We ran rev-vdW-DF2 on trigonal Ag2AuAl (space group P3m1) (at p = 2.5 GPa) and found that its density of electronic states g(E) within roughly 0.2 eV on either side of the Fermi level is 0.193 states/eV per atom.
When TaSbCl (space group P3m1) is calculated with r²SCAN, the density of electronic states g(E) within roughly 0.2 eV on either side of the Fermi level is 0.407 states/eV per atom and the mean magnitude of the group velocity on the Fermi surface is 5.572 10⁵ m/s.
We ran GFN1-xTB (tight binding) on B2NP (space group P-3m1) (at 2 GPa) and found that its density of electronic states g(E) within roughly 0.2 eV on either side of the Fermi level is 0.140 states/eV per atom.
When orthorhombic HfZrNb2N4 (space group Pmmm) is calculated with PBEsol, the density of electronic states g(E) within roughly 0.2 eV on either side of the Fermi level is 0.453 states/eV per atom.
We ran PBE on hexagonal YNi4Al (space group P-6m2) ((10-10) biaxial strain, ε = -1%) and found that its density of electronic states g(E) within roughly 0.2 eV on either side of the Fermi level is 0.671 states/eV per atom, its E(ε) − E(0) is 2.321 meV/atom and its mean biaxial stress (tension positive) is -2.571 GPa.
We ran LDA on trigonal SnWSe4 (space group P3m1) (at p = 4 GPa) and found that its density of electronic states g(E) within roughly 0.2 eV on either side of the Fermi level is 0.271 states/eV per atom.
We ran LAK on Nb2Ge3C5 (space group R3m) (on the lattice of Nb2Si3C5) and found that its density of electronic states g(E) within roughly 0.2 eV on either side of the Fermi level is 0.327 states/eV per atom.
We ran PBE on trigonal TiNbAlC (space group P-3m1) ((0001) biaxial strain, ε = +1.5%) and found that its density of electronic states g(E) within roughly 0.2 eV on either side of the Fermi level is 0.329 states/eV per atom, its E(ε) − E(0) is 6.644 meV/atom and its mean biaxial stress (tension positive) is 4.897 GPa.